Simulation summary

Calculations on a Si atom (bonded to 3 O at 1.54 to 1.55 Å; 0.0 Å from the defect's centre; 5.7 Å into the amorphous SiO2 from the interface) at a Si dangling bond (backed by three O) (charge +1; 5.7 Å into the amorphous SiO2 from the interface) in a stack of model of the nitrided Si(110)–SiO2 interface with hybrid DFT (HSE06) (remark: one small model of the interface) yield an intrinsic-atomic-orbital (IAO) charge of Si (ground state) of 1.92 e.